DFT results

Task: estimate the ωB97X-D3(BJ) result for gaseous B(GeH3)Cl2⁻ (doublet, anion of: dichloro(germyl)borane).
Answer: B–Ge interatomic distance 2.029 Å, center–ligand internuclear distance R(B–Cl) 1.842 Å, angle subtended at B by two Cl atoms 113 ° and angle between the B–Cl and B–Ge bonds 116 °

Q: What does r2SCAN+rVV10 on r2SCAN geometries give for an extra Mg atom in organosilicate glass (SiCOH) with CH2 as a quarter of its bridges (Fermi level in the centre of the gap) (remark: not checked against measurements; the glass is a bond-switching model; no lower charge was tried)?
A: The equilibrium charge state is 0.00 e.

Task: estimate the LAK on r2SCAN geometries result for an O atom (bonded to 2 In and 1 Zn at 1.93 to 2.20 Å) in amorphous 1:2:1 indium-gallium-zinc oxide (defect-free quenched configuration #1) (remark: such values missed their lab check; a learned potential made the glass).
Answer: C_Q(¹⁷O) 5.21 MHz

Q: What does ωB97X-D3(BJ) (ωB97X-V for some structures) give for the reactant complex of the gas-phase oxidative addition Ru(C6H6) + HCl → RuH(C6H6)Cl (triplet)?
A: The molar entropy at 298 K and 1 bar referenced to the isolated reactants is -99.6 J/(mol K).

Q: What does RPBE//r2SCAN+rVV10 give for the reaction O-H* + SiHCl3 → O-SiHCl2* + HCl (first ligand exchange) on SiO2(101) surface (α-cristobalite) bearing 4.9 OH/nm² as single silanols (surface cell area 1.63 nm²) (remark: not checked against measurements)?
A: The adsorption energy before reaction (negative if bound) is 0.20 eV, the reaction energy ΔE, separated reactants → separated products is -0.04 eV, the E_rxn with the gaseous product still adsorbed, relative to the separated reactants is -0.07 eV and the product desorption energy is 0.03 eV.

Task: estimate the DFT-PBEsol result for the Σ3 (112)[1-10] symmetric tilt grain boundary in bcc Mo (loaded normal to the GB at 0 K, lateral dimensions fixed, 20-site bicrystal, minimum width 2.7 Å, GB spacing 13 Å, 450 eV cutoff, strain relative to the clean bicrystal length, tension positive) (remark: not fully relaxed).
Answer: normal stress at 23.25% strain 28.5 GPa and normal stress at 24% strain 23.7 GPa

Task: estimate the rev-vdW-DF2 result for NH2 adsorbed on Co/Si-terminated CoSi(100).
Answer: net Bader charge of the adsorbate -0.65 e, adsorbate-induced work function change, one adsorbate per 1.17 nm² -0.43 eV and upper end of the adsorbate's harmonic vibrational spectrum 3445 1/cm

Q: What does r2SCAN on HSE06 geometries give for interstitial N in HfZrO4 (Pc) (polar orthorhombic phase, Hf and Zr in alternate (001) planes, charge -2, spin 1/2, about C1 symmetry, nucleus: Zr with 7 O at 2.08 to 2.49 Å and 1 N at 2.27 Å, 2.27 Å from the atom with the most spin) (remark: this charge is never the stable one; the isotropic part is numerically unsure by about 3 MHz; the isotropic part lacks core polarization; in a test radical the isotropic part was over 25% off the all-electron value)?
A: The ⁹¹Zr isotropic hyperfine coupling constant is 9.02 MHz.

Task: estimate the RPBE//r2SCAN+rVV10 result for the reaction SiMe3(NMe2) → SiMe3* + NMe2* (dissociative adsorption) on bare Pt(111) facet (surface cell area 1.07 nm²) (remark: not checked against measurements; its electronic state is in doubt).
Answer: adsorption energy before reaction (negative if bound) 0.57 eV, reaction energy relative to the separated reactants 0.90 eV and reaction energy at the most stable site found, from separated reactants to product 0.48 eV

Task: estimate the HSE06-D3(BJ)//r2SCAN+rVV10 result for the reaction Zn* + 2 Hacnac(g) → Zn vacancy holding 2 H + Zn(acnac)2(g) (acnac = 4-iminopent-2-en-2-olate) at a top Zn atom (originally bonded to 3 O) on bare (10-10) surface of wurtzite ZnO (surface unit cell of 1.34 nm²) (remark: r2SCAN+rVV10 missed its lab check on which materials etch).
Answer: overall reaction energy, normalized per atom removed -0.68 eV

Q: What does r2SCAN ΔSCF on r2SCAN+rVV10 geometries give for a surface Al atom (bonded to 2 O, and to 2 F of the adsorbate; 0.9 Å above the adsorbate-free surface's top heavy atom) beside the adsorbed product of the step MoF6 → MoF5* + F* on clean (0001) face of Al2O3 in the alpha phase (adsorbate coverage of 0.73 per nm²) (remark: its lab check passed, but had no case like this; its calibration, in a metal, may not carry over; the product may have lower forms)?
A: The BE(Al 2p3/2) relative to E_vac of the surface prior to adsorption (single-line experimental calibration) is 78.85 eV.

Task: estimate the transition-state theory on rev-vdW-DF2//r2SCAN+rVV10 result for bis(ethylcyclopentadienyl)ruthenium adsorbed on a full inhibitor layer of pyridine (bound by pyridine → pyridine*; 2.5 per nm²) on Ru (0001), bare (1.57 nm² surface unit cell) (remark: not checked against measurements; with estimated vibrations).
Answer: kB T² d ln k_des/dT for molecular desorption at 250 °C 0.68 eV, 150 °C rate constant for desorption as the intact molecule, as log10(k/s⁻¹) 10.1, 250 °C rate constant for desorption as the intact molecule, as log10(k/s⁻¹) 11.7 and 350 °C rate constant for desorption as the intact molecule, as log10(k/s⁻¹) 12.7

Q: What does transition-state theory on rev-vdW-DF2 on r2SCAN+rVV10 geometries give for one Kr atom on free-standing pristine graphene (remark: not checked against measurements; bonds of the sheet break open; rough, by a factor of ten or more; no tunnelling)?
A: The decadic logarithm of the sheet penetration rate (s⁻¹ per opening, from free gas at 1 bar, 25 °C) is -308.5 and the decadic logarithm of the sheet penetration rate (s⁻¹ per opening, from free gas at 1 bar, 400 °C) is -133.6.

Q: What does r2SCAN on r2SCAN+rVV10 geometries give for the reaction Si-CH3 + HCl → Si-Cl + CH4 of one molecule with one Si-CH3 bond in OSG (SiCOH) with two methyl groups per three Si atoms (modeled as Si27C18O45H54) (attack on Si bonded to 3 O and 1 C, cleaving one 1.83 Å bond to C that carries 3 H and 1 Si, at 111°, 111° and 111° to that bond, site chosen for low TS energy) (remark: the same calculation in r2SCAN+rVV10 missed its lab check on reaction energies; the glass is a bond-switching model)?
A: The reaction energy E_rxn (w.r.t. the isolated molecule and bare glass, by-product outgassed, negative if downhill) is -0.96 eV.

Q: What does DFT-r2SCAN give for an O atom (bonded to 3 In and 1 Ga at 1.85 to 2.34 Å) in a-InGaO (In:Ga = 3:1) (defect-free quenched configuration #3) (remark: such values missed their lab check; a learned potential made the glass)?
A: The C_Q(¹⁷O) is 2.68 MHz and the ηQ is 0.65.

Q: What does HSE06+D3(BJ)//r2SCAN+rVV10 give for Co_2 on clean Ge(100)-p(2×2) with buckled dimers (lowest-energy configuration found, surface reaction allowed) (remark: the same calculation in r2SCAN+rVV10 missed its lab check; an atom lies within the surface; it reacts with the surface, and a lower structure may well be missing)?
A: The per-atom dissociation energy of the supported cluster into isolated adatoms is 0.85 eV and the cluster binding energy per atom with respect to atoms in vacuum (> 0 if bound) is 2.42 eV.

Task: estimate the r2SCAN on r2SCAN+rVV10 geometries result for a surface Zn atom (bonded to 3 O, and to Cl of the adsorbate; 1.5 Å below the adsorbate-free surface's top heavy atom) beside reacted Cl2 (split into Cl (on Zn) and Cl (on O and Zn)) on bare amorphous InGaZnO4 substrate (adsorbate coverage of 0.86 per nm²) (remark: one small patch, and a learned potential made the glass; other products may be lower).
Answer: ground-state Bader charge of Zn 1.26 e and final-state partial charge on Zn from Bader analysis, including the charge of the core hole 1.85 e

Q: What does r2SCAN-D4//ωB97X-D3(BJ) give for gaseous CMe (name: methylcarbon) (remark: this method's mean absolute error is over its lab check's limit)?
A: The electron affinity E(optimized neutral) − E(optimized anion) is 0.68 eV.

Q: What does PBEsol + harmonic transition-state theory on rescaled r2SCAN geometries and vibrations give for boron interstitial migration in hexagonal titanium (P63/mmc) (fast-diffusion direction, parallel to the (001) plane) (remark: the same calculation in r2SCAN missed its lab check on diffusivities)?
A: The log₁₀ D (D in m²/s) at 100 °C is -19.9, the log₁₀ D (D in m²/s) at 400 °C is -13.6, the log₁₀ D (D in m²/s) at 800 °C is -10.6, the activation energy for diffusion from the Arrhenius slope at 400 °C is 1.06 eV and the log₁₀[D₀/(m² s⁻¹)] at 400 °C is -5.7.

Q: What does DFT-HSE06 give for interstitial H near the interface of SiO2 on Si0.5Ge0.5(001) strained to Si (0.4 Å into the amorphous SiO2 from interface 1, bonded to 1 Si at charge +1, bonded to 1 Si at charge -1) (remark: one site in one model; includes a wider rearrangement of the stack; this method missed its lab check)?
A: The Et − Ev (+1/-1), Si0.5Ge0.5 is 0.57 eV, the CTL (+1/-1) depth below the Si0.5Ge0.5 CBM is 0.16 eV, the Et − Ev (+1/-1), a-SiO2 is 4.59 eV and the trap level (+1/-1) below EC of a-SiO2 is 2.88 eV.

Q: What does HSE06 (partly with r2SCAN force constants) + T-matrix and Boltzmann transport give for Zn on Si's site in 3C-SiC (F-43m) (neutral, 2 unpaired electrons, 1e20 defects/cm³) (remark: the same calculation in r2SCAN missed its lab check; leaves out scattering by the defect's spin or reorientation; may not be converged in the phonon mesh; rough, as its spin state depends on the k-points)?
A: The LTC at 300 K with the defect modelled solely by its mass difference ΔM is 299 W/(m K) and the lattice thermal conductivity at 300 K with defect scattering from force-constant changes only is 217 W/(m K).

Q: What does ωB97M-V//ωB97X-D3(BJ) give for the gas-phase ion-pair formation e⁻ + Fe(C2H4)(CO)3 → Fe(CO)3⁻ + C2H4⁺ + e⁻ (remark: not checked against measurements; a ground state's spin is unsure)?
A: The thermochemical onset at 0 K is 10.00 eV.

Task: estimate the ωB97M-V//ωB97X-D3(BJ) result for gaseous MoCp2 (name: bis(cyclopentadienyl)molybdenum).
Answer: Mo 4d character of the orbital vacated on vertical ionization 81 %, C 2p character of the orbital vacated on vertical ionization 18 % and r_rms of the orbital vacated on vertical ionisation 1.6 Å

Task: estimate the rev-vdW-DF2//r2SCAN+rVV10 result for the ligand transfer F* + AlCl(CH3)2 → CH3* + AlFCl(CH3), which hands CH3 to the added Hf atom (originally bonded to 6 F) on HfF4(100) carrying one additional HfF4 formula unit (surface unit cell of 1.52 nm²) (remark: r2SCAN+rVV10 missed its lab check on barriers; a higher saddle may lie on the way; the barrier may be largely the molecule's release from another site).
Answer: E(TS) − E(adsorbed state) 0.96 eV, apparent activation barrier relative to the separated reactants -0.54 eV, reverse barrier from the adsorbed products 0.37 eV and overall barrier height with desorption, max(Ej − Ei) for state j after state i 1.89 eV